First-principles data

formula; space group; functional; remark; ratio of the two largest principal plasma energies (smaller/larger)
TiSe2 (titanium(IV) selenide); R-3m; r²SCAN+D4; only rough, in a semimetal; 1